{"compound": "Ba(NO3)Cl", "space_group": "Pnma", "system": "(001) surface, ending in Cl over Ba, from the bulk band edges", "method": "HSE06", "valence band maximum below the vacuum level [eV]": 7.85}
{"compound": "Cu2ZnSiSe3.583S0.417", "space_group": "Pmn2_1", "system": "randomly substituted solid solution", "method": "r2SCAN", "⟨d_NN(Cu–Se)⟩ [angstrom]": 2.41, "⟨d_NN(Cu–S)⟩ [angstrom]": 2.28, "⟨d_NN(Zn–Se)⟩ [angstrom]": 2.47, "⟨d_NN(Zn–S)⟩ [angstrom]": 2.39, "⟨d_NN(Si–Se)⟩ [angstrom]": 2.30, "⟨d_NN(Si–S)⟩ [angstrom]": 2.17}
{"compound": "orthorhombic BeGeN2", "space_group": "Pna2_1", "system": "germanium vacancy (V_Ge), in equilibrium with the phases into which the crystal would decompose", "method": "r²SCAN with HSE06 band edges", "remark": "further charges may be stable", "defect formation energy at the valence band maximum (q = +4) [eV]": 3.25, "defect formation energy at the valence band maximum (q = +3) [eV]": 3.57, "defect formation energy at the valence band maximum (q = +2) [eV]": 4.20, "defect formation energy at the valence band maximum (q = +1) [eV]": 5.55, "defect formation energy at the valence band maximum (q = 0) [eV]": 7.38, "defect formation energy at the valence band maximum (q = -1) [eV]": 9.15}
{"compound": "hexagonal intermetallic Y3NiPt2Zn3(10-10) slab", "space_group": "P-62m", "system": "terminated by Pt over Y and, on the other side, terminated by Zn over YNiZn", "method": "r2SCAN", "mean specific surface energy [J/m2]": 1.30, "azimuthally averaged mean surface stress (tensile > 0) [N/m]": 0.4}